First-principles data

Calculations on Na2MnCl4 in Pbam (+3% [001] uniaxial strain) with LDA+U yield a maximum site-projected spin moment of 4.590 μ_B.